Simulation summary

N12 predicts that Ni1 Pt7 Zr1 (Fmm2, orthorhombic) (remark: doubtful: it includes the strain energy of another functional's geometry) has a formation energy of -0.5 eV/atom. BEEF-vdW gives Ac1 Bi2 Li2 Rb1 (P3̄m1, trigonal) (remark: doubtful: it includes the strain energy of another functional's geometry) a formation energy of -0.7 eV/atom. r²SCAN+SOC predicts that Hf2 N1 Zr1 (Cmmm, orthorhombic) has a formation energy of -1.0 eV/atom. PBEsol predicts that Hg3 S2 Se1 (P3m1, trigonal) has a formation energy of -0.2 eV/atom. r²SCAN-L predicts that Ni1 Rh4 (I4/m, tetragonal) (remark: doubtful: it includes the strain energy of another functional's geometry) has a formation energy of 0.0 eV/atom. PET-OMat-S (machine-learned potential) gives Co1 Ni6 Rh1 Ru8 (Cm, monoclinic) a formation energy of 0.1 eV/atom. MS0 gives Pt2SSe2Te (Cm) (remark: doubtful: it includes the strain energy of another functional's geometry) a formation energy of -0.4 eV/atom. PET-OMat-S (machine-learned potential) predicts that K1 N6 Rb1 (I422, tetragonal) has a formation energy of -0.2 eV/atom. PBEsol gives Ge1 Se4 Sn2 (C2/m, monoclinic) a formation energy of -0.3 eV/atom. r2SCAN predicts that Ru1 Si2 Zr6 (P6̄2m, hexagonal) has a formation energy of -0.6 eV/atom. SG4 predicts that Ga2 S1 Se1 Te1 (Cc, monoclinic) has a formation energy of -0.5 eV/atom. HSE06 gives Hf1 P2 Sb2 Zr3 (P3m1, trigonal) (remark: doubtful: it includes the strain energy of another functional's geometry) a formation energy of -1.3 eV/atom. PBEsol predicts that La1 Pt8 Sc4 Y3 (I4/mmm, tetragonal) has a formation energy of -1.1 eV/atom. vdW-DF-C09 predicts that CaPtAl (P-62m) (remark: doubtful: it includes the strain energy of another functional's geometry) has a formation energy of -0.9 eV/atom. r2SCAN gives Ag4 Al1 Co2 Cu1 (P4mm, tetragonal) a formation energy of 0.2 eV/atom. PBEsol predicts that In2 Mn1 S6 Zr2 (C2/m, monoclinic) (remark: not the ground state) has a formation energy of -1.0 eV/atom.